the reaction H2* → 2 H* on Al-terminated θ-CuAl2(001) precovered with 8.2 CH3 per nm², 1.46 nm² cell
functional: rev-vdW-DF2
remark: the surface itself rearranges
H-H distance in the transition state (breaking bond): 1.00 Å
magnitude of the transition state's imaginary frequency (rigid slab): 393 cm-1
net Bader charge on the adsorbate in the transition state: -0.67 e
zero-point correction to the forward barrier: -0.05 eV

formation of 2 H* from surface-bound H₂ on the (111) facet of Ir with CH₂CHCH₂ already adsorbed at an areal density of 2.9 nm⁻², slab cell with a surface area of 1.03 nm²
functional: rev-vdW-DF2
remark: the saddle is mainly another motion than the bond's breaking
H-H distance in the transition state (breaking bond): 0.77 Å
magnitude of the transition state's imaginary frequency (rigid slab): 377 cm-1
net Bader charge on the adsorbate in the transition state: 0.01 e
zero-point correction to the forward barrier: -0.02 eV

adsorbed H₂ + adsorbed F → adsorbed HF + adsorbed H over Ru(0001)
functional: rev-vdW-DF2
H-H distance in the transition state (breaking bond): 1.01 Å
H-F distance in the transition state (forming bond): 1.28 Å
magnitude of the transition state's imaginary frequency (rigid slab): 808 cm-1
net Bader charge on the adsorbate in the transition state: -0.50 e
zero-point correction to the forward barrier: -0.02 eV

the reaction H2* → 2 H* on Cu(111)
functional: rev-vdW-DF2
H-H distance in the transition state (breaking bond): 1.00 Å
magnitude of the transition state's imaginary frequency (rigid slab): 614 cm-1
net Bader charge on the adsorbate in the transition state: -0.15 e
zero-point correction to the forward barrier: -0.05 eV

dissociative splitting of H₂(ads) to 2 H(ads) over Al-terminated Al₃Ta (110)
functional: rev-vdW-DF2
H-H distance in the transition state (breaking bond): 1.22 Å
magnitude of the transition state's imaginary frequency (rigid slab): 1314 cm-1
net Bader charge on the adsorbate in the transition state: -0.97 e
zero-point correction to the forward barrier: -0.04 eV

dissociation step H₂(a) → 2 H(a) over Mo(110) with a Cp ligand density of 1.7 nm⁻², slab cell with a surface area of 1.75 nm²
functional: rev-vdW-DF2
H-H distance in the transition state (breaking bond): 1.03 Å
magnitude of the transition state's imaginary frequency (rigid slab): 675 cm-1
net Bader charge on the adsorbate in the transition state: -0.34 e
zero-point correction to the forward barrier: -0.07 eV

the reaction H2* + F* → HF* + H* on Si-terminated Mo3Si(110)
functional: rev-vdW-DF2
H-H distance in the transition state (breaking bond): 1.05 Å
H-F distance in the transition state (forming bond): 1.21 Å
magnitude of the transition state's imaginary frequency (rigid slab): 867 cm-1
net Bader charge on the adsorbate in the transition state: -0.60 e
zero-point correction to the forward barrier: -0.07 eV

the reaction H2* → 2 H* on Si-terminated MnP-type RhSi(011) (axes b < a < c)
functional: rev-vdW-DF2
remark: DFT didn't follow the whole path
H-H distance in the transition state (breaking bond): 1.30 Å
magnitude of the transition state's imaginary frequency (rigid slab): 751 cm-1
net Bader charge on the adsorbate in the transition state: -0.09 e
zero-point correction to the forward barrier: -0.02 eV

Langmuir–Hinshelwood step H₂* + I* → HI* + H* on Al/Sc-terminated Al₃Sc(111)
functional: rev-vdW-DF2
remark: a lower path, on which other bonds change too, may exist
H-H distance in the transition state (breaking bond): 1.43 Å
H-I distance in the transition state (forming bond): 1.75 Å
magnitude of the transition state's imaginary frequency (rigid slab): 490 cm-1
net Bader charge on the adsorbate in the transition state: -0.80 e
zero-point correction to the forward barrier: -0.13 eV

reaction H2* → 2 H* on Mo/N-terminated β-Mo2N(001)
functional: rev-vdW-DF2
H-H distance in the transition state (breaking bond): 1.35 Å
magnitude of the transition state's imaginary frequency (rigid slab): 765 cm-1
net Bader charge on the adsorbate in the transition state: -0.44 e
zero-point correction to the forward barrier: -0.11 eV

the reaction H2* → 2 H* on Si-terminated tetragonal MoSi2(112) precovered with 16.9 Si per nm², 1.24 nm² cell
functional: rev-vdW-DF2
remark: the layer has a lower arrangement that the search missed; the surface itself rearranges; counts from the reactant's rearranged layer
H-H distance in the transition state (breaking bond): 0.98 Å
magnitude of the transition state's imaginary frequency (rigid slab): 812 cm-1
net Bader charge on the adsorbate in the transition state: -0.30 e
zero-point correction to the forward barrier: -0.05 eV

reaction H2* → 2 H* on Al/Ni-terminated NiAl(110) precovered with 8.5 Cl per nm², slab cell with a surface area of 0.94 nm²
functional: rev-vdW-DF2
H-H distance in the transition state (breaking bond): 1.29 Å
magnitude of the transition state's imaginary frequency (rigid slab): 788 cm-1
net Bader charge on the adsorbate in the transition state: -0.31 e
zero-point correction to the forward barrier: 0.03 eV